Calculated properties

Compound  Symmetry  Functional  CIELAB lightness L*  CIE a*  CIELAB b* (+ yellow, − blue)  Colour coordinate C* (CIELAB)
Y2MgIr4Sn3  P-4m2, #115  r²SCAN  76  -3  2  4
SrZn11Al  C2/m, #12  r²SCAN  90  -1  -1  1
Sc3Ir2Ga  P4/mmm  r²SCAN  77  2  10  10
Ti4AlCO2  P6_3/mmc, #194  r²SCAN  78  2  5  5
Y3Ga8  C2/m, #12  r²SCAN  79  -1  0.00  1
ScCoB  Pnma  r²SCAN  77  2  1  2
HfPt2Au  P4/mmm, #123  r²SCAN  77  -3  2  4
BaRhCuSb2  P4/nmm  r²SCAN  65  10  6  11
ScMgGa2  Cmcm, #63  r²SCAN  79  1  -1  2
ScPd6Cu  P4/mmm, #123  r²SCAN  79  -3  -7  8
Au3InGe  P21/m  r²SCAN  87  1  3  3
Ba2MgRh  R3m, #160  r²SCAN+rVV10  75  -3  -1  3
CoCu3Be4  P4/mmm  r²SCAN  87  0.00  8  8
Y3Ir2Si3  Cmcm  r²SCAN  71  1  2  3
Rh3AuZn4  Pmmm, #47  r²SCAN  79  0.00  2  2
BaYPd2P2  P-3m1  r²SCAN  74  -7  19  20
ScHfIn  I4mm, #107  r²SCAN  77  1  -1  1
TiNbNi2Si4  P4mm, #99  r²SCAN  77  -3  2  3
Y2Al3Si  Pmm2, #25  r²SCAN  79  1  6  6
Pd5PtAl2  Pbam, #55  r²SCAN  84  -4  4  5
YMg2Bi2  P-3m1, #164  r²SCAN+rVV10  69  1  1  1
Sc3PtAl3Ge2  P-62m, #189  r²SCAN  77  -3  2  4
Y2Pt4GaSn3  P-4m2  r²SCAN  72  1  5  5
Sr2Au3GaGe4  P-4m2  r²SCAN  78  -3  5  6
Sc2Co3Rh  P6_3/mmc, #194  r²SCAN  80  0.00  -4  4
Sc4RuRh  P4/mmm, #123  r²SCAN  71  4  4  6
Ti3Pt  Pm-3n  r²SCAN  83  -2  11  12
BaNiGe  P213  r²SCAN  79  -2  10  10
GdTc2P2  I4/mmm, #139  r²SCAN  73  -1  5  5
Sc6CuGa5  Cmmm, #65  r²SCAN  79  1  3  4
Hf4BCS2  P2/m  r²SCAN  64  4  -4  6
NbFe2  Fd-3m  r²SCAN  81  1  1  2